Simulation summary

Task: estimate the r2SCAN0 result for Cu4Cd2SiGeSe4Te4 (P1).
Answer: calculated E_gap 1.9 eV

Task: estimate the PBEsol result for a neutral Se monovacancy (VSe) in Cd3Se2Te (I-4m2) (30-atom cell, from the pure elements).
Answer: formation energy 2.7 eV

Q: What does HSE06 give for a Br substitutional on O (Br_O) (site 3 of 4) in NbVO5 (Pnma) (1 in 20) (remark: doubtful: a hybrid seldom loses a moment, so this one has probably kept a false state from its start)?
A: The calculated max. energy gap near E_F is 3.105 eV, the calculated energy gap between occupied and unoccupied states is 0.000 eV, the total spin moment per cell is 0.000 Bohr magnetons and the maximum spin magnetic moment on a single atom is 0.075 Bohr magnetons.

Q: What does r2SCAN give for a neutral Ga monovacancy (VGa) (site 2 of 2) in BaGa4O7 (C2/c) (24-atom cell)?
A: The total spin moment per cell is 3 Bohr magnetons and the maximum spin magnetic moment on a single atom is 0.809 Bohr magnetons.

Q: What does PBEsol give for the (100) surface of YTi2Ga2 (I4/mmm) (8.0 Å film)?
A: The D(E) averaged from about 0.2 eV below to about 0.2 eV above E_F is 1.092 states/eV per atom, the spin polarisation near the Fermi level is 11.73 % and the maximum spin magnetic moment on a single atom is 1.054 Bohr magnetons.

Q: What does PBEsol give for SnGe2C4Si (I-4)?
A: The photon energy at which the absorption coefficient reaches 10 μm⁻¹ is 3.647 eV, the R(589 nm) is 26.57 %, the index of refraction n for 589 nm light is 3.128, the imaginary refractive index (589 nm) is 0.030, the index of refraction n for 193 nm light is 2.656 and the imaginary refractive index (193 nm) is 2.920.

Task: estimate the HSE06 result for the (11-20) surface of La2IrAg (R-3m) (8.4 Å film) (remark: doubtful: it includes the strain energy of another functional's geometry).
Answer: γ_surf 0.9 J/m2

Task: estimate the HSE06 result for S substituting for Br (next to 2 Tl) in Cs2Tl3Br5 (C2/m) (1 in 15).
Answer: calculated max. energy gap near E_F 1.935 eV, calculated energy gap between occupied and unoccupied states 1.202 eV, total spin moment per cell 1 Bohr magnetons and maximum spin magnetic moment on a single atom 0.457 Bohr magnetons

Q: What does SevenNet-0 (machine-learned potential) give for Zr6CO2 (P-31m)?
A: The bulk elastic modulus is 145 GPa.

Task: estimate the PBEsol result for an AuPd2InSn2(11-20) slab (P-3m1) (4.6 Å film).
Answer: γ_surf 0.8 J/m2

Task: estimate the LDA result for a Ti5Se4(001) slab (I4/m) (3.4 Å film) (remark: doubtful: the gap is so narrow that the bands may be crossed or inverted).
Answer: calculated E_gap 0.1 eV

Q: What does r2SCAN+rVV10 give for an Y substitutional on Ta (YTa) (site 1 of 2) in 6R-TaSe2 (1 in 8) (remark: doubtful: the cells may differ in a second way, such as a distortion that only some of them made, so their differences needn't come from the stated change)?
A: The D(E) averaged from about 0.4 eV below to about 0.4 eV above E_F is 0.425 states/eV per atom.

Q: What does vdW-DF3-opt1 give for a Sc3CoAl3Sn2(10-10) slab (P-62m) (12.0 Å film)?
A: The work function Φ is 3.9 eV.

Task: estimate the PET-MAD-S 1.6 (machine-learned potential) result for a neutral Hg-on-Ba antisite in HgBa2CuO4 (P4/mmm) (32-atom cell, from the pure elements).
Answer: formation energy 6.5 eV

Task: estimate the r2SCAN result for the (0001) surface of ScTi3In3 (P63/m) (7.0 Å film).
Answer: γ_surf 1.3 J/m2

Task: estimate the LDA result for an Al substitutional on vanadium (Al_V) in hexagonal VB2 (1 in 8) (remark: doubtful: it includes the strain energy of another functional's geometry).
Answer: ΔE_sub 2.6 eV

Q: What does HSE06 give for a (110)-oriented film of Ti2TaBi (about 12 Å thick, with P for the outermost Bi)?
A: The work function Φ is 4.0 eV.

Task: estimate the HSE06 result for Ta substituting for Ti in L12 TiIr3 (Pm-3m) (1 in 8).
Answer: D(E) averaged from about 0.4 eV below to about 0.4 eV above E_F 0.488 states/eV per atom

Task: estimate the HSE03 result for the (100) surface of RbBa2TaO5 (Immm) (6.1 Å film).
Answer: VBM depth below vacuum 4.1 eV

Q: What does PBEsol give for Mg3Bi2 (R-3c)?
A: The heat of formation is -0.2 eV atom⁻¹.
Experimentally, Mg3Bi2 (La2O3 type (D5_2), P-3m1) has a formation enthalpy of -155 kJ/mol (298 K).

Task: estimate the r2SCAN+D3(BJ) result for NaSr2Ta3O9 (P-3m1).
Answer: D(E) averaged from about 0.4 eV below to about 0.4 eV above E_F 0.190 states/eV per atom

Q: What does r2SCAN give for a neutral Mg-on-Ge antisite (MgGe) in SrMgZn2Ge2 (P-3m1) (24-atom cell, from the pure elements)?
A: The formation energy is 1.7 eV.

Q: What does r2SCAN give for a (11-20)-oriented film of V2AlC (about 7 Å thick (on the ordered crystal's own axes), with In for the outermost Al)?
A: The D(E) averaged from about 0.2 eV below to about 0.2 eV above E_F is 0.655 states/eV per atom.

Task: estimate the PBEsol result for a BaCa2Mg2In2(11-20) slab (R-3m) (5.1 Å film).
Answer: D(E) averaged from about 0.2 eV below to about 0.2 eV above E_F 1.168 states/eV per atom

Q: What does r2SCAN give for a V3Ru5(100) slab (Pbam) (10.4 Å film)?
A: The calculated E_gap is 0.0 eV.

Task: estimate the WC result for a neutral As-on-In antisite (AsIn) in InGa2AlAs4 (Pmm2) (32-atom cell, from the pure elements) (remark: doubtful: it includes the strain energy of another functional's geometry).
Answer: formation energy 1.6 eV

Q: What does EAM (force field) give for a NiAgCu2(11-20) slab (R3m) (3.9 Å film)?
A: The γ_surf is 1.5 J/m2.

Q: What does r2SCAN give for CoRu3Cu2Al6 (I4mm)?
A: The calculated E_gap is 0.0 eV.

Q: What does r2SCAN give for a neutral S monovacancy (VS) (site 2 of 3) in Ca6S5 (C2/m) (33-atom cell)?
A: The mean radial displacement of the defect's first coordination shell (positive outward) is -0.013 Å and the maximum displacement of a host atom from its unrelaxed position is 0.020 Å.

Q: What does TM give for CaZnSn (F-43m) (remark: doubtful: it includes the strain energy of another functional's geometry)?
A: The heat of formation is -0.4 eV atom⁻¹.

Q: What does r2SCAN+rVV10 give for a Sc substitutional on Ti (ScTi) in TiWCo4 (P-6m2) (1 in 6)?
A: The D(E) averaged from about 0.4 eV below to about 0.4 eV above E_F is 1.113 states/eV per atom, the spin polarisation near the Fermi level is -28.75 %, the total spin moment per cell is 40.43 Bohr magnetons and the maximum spin magnetic moment on a single atom is 1.781 Bohr magnetons.

Task: estimate the PBEsol result for the (001) surface of LiCaSb (Pnma) (12.3 Å film).
Answer: absorbed-to-incident intensity ratio I_abs/I_0 at 589 nm (free-standing film) 11.25 % and absorbed-to-incident intensity ratio I_abs/I_0 at 193 nm (free-standing film) 12.46 %